| formula | space group | method | result | experiment |
|---|---|---|---|---|
| Ga2Te2Se | Cc | r²SCAN+rVV10 | theoretical density 5.33 g/cc; ΔE vs. competing phases 15 meV per atom; E_coh per atom 3.23 eV per atom | - |
| Ca₂Si₅N₈ | Cc | r²SCAN+rVV10 | theoretical density 3.08 g/cc; ΔE vs. competing phases -32 meV per atom; E_coh per atom 5.92 eV per atom | - |
| Pt₂SnBi | P6̄m2 | r²SCAN | theoretical density 13.78 g/cc; ΔE vs. competing phases 26 meV per atom; E_coh per atom 4.62 eV per atom; N(EF) 0.36 per eV per atom | - |
| Ge₅As₂Te₈ | P3̄m1 | r²SCAN+rVV10 | theoretical density 6.33 g/cc; ΔE vs. competing phases 37 meV per atom; E_coh per atom 3.11 eV per atom; N(EF) 0.00 per eV per atom | density 6.31 g/cm³ (trigonal, X-ray density) |
| Ba4Cu3Mn2O4S4 | Ibam | r²SCAN | theoretical density 5.69 g/cc; ΔE vs. competing phases 73 meV per atom; E_coh per atom 4.75 eV per atom; N(EF) 0.13 per eV per atom | - |
| TaNb12In3 | Pmmm | r²SCAN | theoretical density 9.15 g/cc; ΔE vs. competing phases 4 meV per atom; E_coh per atom 5.84 eV per atom; N(EF) 1.08 per eV per atom | - |
| Mg₂CdTe₃ | Cc | r²SCAN | theoretical density 4.39 g/cc; ΔE vs. competing phases 2 meV per atom; E_coh per atom 2.78 eV per atom | - |
| CsLi₂BS₃ | Pnma | r²SCAN+rVV10 | theoretical density 2.67 g/cc; ΔE vs. competing phases -11 meV per atom; E_coh per atom 4.04 eV per atom | - |
| Ba7Nb4MoO20 | P3m1 | r²SCAN+rVV10 | theoretical density 5.93 g/cc; ΔE vs. competing phases 16 meV per atom; E_coh per atom 6.47 eV per atom | - |
| ZrSnTe₄ | Cmc2₁ | r²SCAN | theoretical density 5.92 g/cc; ΔE vs. competing phases -7 meV per atom; E_coh per atom 3.65 eV per atom | - |
| AgAuSe₂ | P2₁/c | r²SCAN | theoretical density 8.38 g/cc; ΔE vs. competing phases 19 meV per atom; E_coh per atom 2.95 eV per atom; N(EF) 0.23 per eV per atom | - |
| Sc₅HfN₅ | C2/m | r²SCAN | theoretical density 5.71 g/cc; ΔE vs. competing phases 28 meV per atom; E_coh per atom 6.56 eV per atom; N(EF) 0.28 per eV per atom | - |
| beta-Fe₂Mo₃O₁₂ | - | r²SCAN+U+rVV10 | theoretical density 3.60 g/cc; ΔE vs. competing phases 23 meV per atom | - |
| BaIr₂In₅ | Immm | r²SCAN | theoretical density 9.32 g/cc; ΔE vs. competing phases -14 meV per atom; E_coh per atom 3.95 eV per atom; N(EF) 0.48 per eV per atom | - |
| Sr₄Os₆O₁₉ | I23 | r²SCAN | theoretical density 7.64 g/cc; ΔE vs. competing phases -12 meV per atom; E_coh per atom 5.57 eV per atom | - |
| BaAu2Sb2 | P21/m | r²SCAN | theoretical density 9.61 g/cc; ΔE vs. competing phases -8 meV per atom; E_coh per atom 3.45 eV per atom; N(EF) 0.38 per eV per atom | - |
| Ag₈SiS₆ | Pna2₁ | r²SCAN | theoretical density 6.05 g/cc; ΔE vs. competing phases -24 meV per atom; E_coh per atom 3.32 eV per atom | density 5.99 g/cm³ (298 K, directly measured, below X-ray density) |
| Mn3Fe3Ga2 | Pmmm | r²SCAN | theoretical density 7.50 g/cc; ΔE vs. competing phases 35 meV per atom; E_coh per atom 3.78 eV per atom; N(EF) 0.40 per eV per atom | - |
| fcc Pb | - | r²SCAN+rVV10 | theoretical density 11.30 g/cc; ΔE vs. competing phases -1 meV per atom; E_coh per atom 3.10 eV per atom; N(EF) 0.48 per eV per atom | density 11.3 g/cm³ (cubic close-packed), cohesive energy 2.04 eV per atom (0 K) |
| Cu₂NiTeO₆ | I2₁2₁2₁ | r²SCAN+U | theoretical density 6.24 g/cc; ΔE vs. competing phases 15 meV per atom | - |
| BaCdGeSe₄ | Ama2 | r²SCAN+rVV10 | theoretical density 5.08 g/cc; ΔE vs. competing phases -13 meV per atom; E_coh per atom 3.73 eV per atom | BaCdGeSe4 (orthorhombic): density 5.051 g/cm³ (calculated from X-ray cell) |
| Zr4Ir2N | Fd-3m | r²SCAN | theoretical density 10.58 g/cc; ΔE vs. competing phases -15 meV per atom; E_coh per atom 7.17 eV per atom; N(EF) 0.74 per eV per atom | - |
| BeZnSi₂P₄ | I4̄ | r²SCAN | theoretical density 2.97 g/cc; ΔE vs. competing phases 10 meV per atom; E_coh per atom 3.94 eV per atom | - |
| CdGeO3 | C2/c | r²SCAN | theoretical density 5.94 g/cc; ΔE vs. competing phases 5 meV per atom; E_coh per atom 4.33 eV per atom | density 5.7 g/cm³ (diopside type, direct density measurement) |
| double perovskite Ca₂InTaO₆ | - | PBEsol | theoretical density 6.33 g/cc; ΔE vs. competing phases -5 meV per atom | - |
| Hf₅ZrC₄ | C2/m | r²SCAN | theoretical density 11.41 g/cc; ΔE vs. competing phases 78 meV per atom; E_coh per atom 7.68 eV per atom; N(EF) 0.59 per eV per atom | - |
| AuCl₂ | P1̄ | r²SCAN+rVV10 | theoretical density 6.00 g/cc; ΔE vs. competing phases -16 meV per atom; E_coh per atom 2.57 eV per atom | AuCl2 (phase not stated): density 5.1 g/cm³ (288 to 298 K) |
| Ca₃Cu₈Sn₄ | P6₃mc | r²SCAN | theoretical density 6.67 g/cc; ΔE vs. competing phases 5 meV per atom; E_coh per atom 3.67 eV per atom; N(EF) 0.37 per eV per atom | - |
| Sc₂HfO₅ | Cmc2₁ | r²SCAN | theoretical density 5.41 g/cc; ΔE vs. competing phases 18 meV per atom; E_coh per atom 7.40 eV per atom | - |
| MgCuAl2 | Cmcm | r²SCAN | theoretical density 3.63 g/cc; ΔE vs. competing phases -27 meV per atom; E_coh per atom 3.39 eV per atom; N(EF) 0.27 per eV per atom | - |
| Ca₂BiO₂(AsO₄) | Cmc2₁ | r²SCAN | theoretical density 5.20 g/cc; ΔE vs. competing phases -28 meV per atom; E_coh per atom 4.92 eV per atom | - |
| SrZn5 | Pnma | r²SCAN | theoretical density 6.12 g/cc; ΔE vs. competing phases -28 meV per atom; E_coh per atom 1.78 eV per atom; N(EF) 0.38 per eV per atom | - |